Crystal	Symmetry	System	Theory	Remark	Result
In2Al2N3As	C2, monoclinic	-	GW (G0W0@HSE06)	-	computed band gap 1.10 eV
AgGa3	P4/mmm, tetragonal	-	r²SCAN	-	energy of formation 0.13 eV/atom
AgCr4NiS8	F-43m, cubic	-	HSE	doubtful	largest spin moment on one atom 2.985 μB
Ra2LaPO6	Fm-3m, cubic	-	SOGGA	-	energy of formation -2.77 eV/atom
NbTe2	R3m	-	vdW-DF3-opt2	-	density of states within about 0.2 eV of the Fermi level 0.952 states/eV per atom; mean Fermi velocity 2.487 10⁵ m/s
Au2ZnSnTe4	I-4, tetragonal	-	B3PW91	-	volume 31.8 Å³/atom
Al2Se2Te	I41md, tetragonal	-	GGA-PBEsol	-	mean electron mass 0.38 m_e
zinc-blende AlAs	-	-1% isotropic strain within the (111) plane	MACE-MPA-0 (machine-learned potential)	-	energy relative to the unstrained cell 2.461 meV/atom; mean in-plane stress, positive in tension -1.703 GPa
Mg3Cd5C4	P-43m, cubic	-	MACE-MPA-0 (machine-learned potential)	-	energy of formation 0.78 eV/atom
ScGaAlN3	Imm2, orthorhombic	at a pressure of 7.5 GPa	HSE	-	computed smallest direct gap 3.400 eV
LaPd4In2	I4/mmm	-	r²SCAN	-	energy of formation -0.76 eV/atom
Zr2SnN	R3m	-	r²SCAN	-	volume 17.3 Å³/atom